Compound; Space group; System; Theory; Remark; Isotropic hyperfine coupling constant of ¹⁰⁷Ag [MHz]; b(¹⁰⁷Ag) (A∥ = a + 2b) [MHz]
tetragonal SrTiO3; I4/mcm; Ag on Ti's site, charge -2, spin 1/2, about Ci symmetry, nucleus: Ag with 6 O at 2.07 to 2.24 Å, part of the defect and with the most spin; r2SCAN on HSE06 geometries; "transition-metal guests' couplings missed their lab check; some of the distortion may be the host's own; the orbital term is left out, and may be large"; 80.9; -30.5